Simulation summary

We ran HSE on the (Au_Si–H_i) defect complex in Si (charge +1, spin 1/2, about C1 symmetry) and found that its sum of Au atomic spin populations is 0.15 electrons, its sum of H atomic spin populations is 0.03 electrons and its sum of Si atomic spin populations is 0.82 electrons.